Formula; Symmetry; System; Functional; Absorption coefficient at 490 nm [per μm]; Theoretical maximum solar cell efficiency for a film 500 nm thick [%]; ε_∞ (IPA)
LiLuMg18Se16S4; P3m1; gap: G0W0, wavelength: 490, thickness: 500; r²SCAN with independent particles and G0W0's gap; 0.46; 3.1; 5.13